Simulation summary

[HSE06] ordered In0.5Al0.25Ga0.25P0.5Sb0.5 in #8, -2.4% biaxial strain in the (010) plane (remark: without LO-TO splitting): top optical phonon = 375 cm-1
[MACE-MPA-0 (machine-learned potential)] Bi2YLa in #166, +1% biaxial strain in the (10-10) plane (remark: without LO-TO splitting): top optical phonon = 152 cm-1
[Stillinger-Weber (force field)] ordered Cd0.8Hg0.2Se0.2Te0.8 in #119 (remark: without LO-TO splitting): top optical phonon = 237 cm-1
[MACE-MPA-0 (machine-learned potential)] ordered Cd2SnSe0.5Te2.5 in #156 (remark: without LO-TO splitting): top optical phonon = 126 cm-1